Simulation summary

Compound; Space group; System; Method; IP [eV]
(001)-oriented La₃FeO₇ surface; Cmcm, no. 63; half a layer of LaFe termination above 2 O, from the bulk band edges; DFT (r2SCAN); 5.71